Calculated properties

formula  symmetry  theory  result
Ni₃Bi₂  Ibam, orthorhombic  HSE06  calculated electronic band gap 0.0 eV
RbSnS₃  P1̄, triclinic  r²SCAN+rVV10  mean Bader atomic volume of rubidium 28.6 Å³; mean Bader atomic volume of tin 16.6 Å³; mean Bader atomic volume of sulfur 31.6 Å³